Simulation summary

rev-vdW-DF2 gives the reaction Rh(hfac)(CO)2* + O* → Rh(CF3C(O)CC(CF3)O)(CO)2* + OH* on Rh(211) (hfac: hexafluoroacetylacetonate) (remark: this method puts whole depositions too far uphill) an energy of reaction with all species adsorbed separately of -0.27 eV.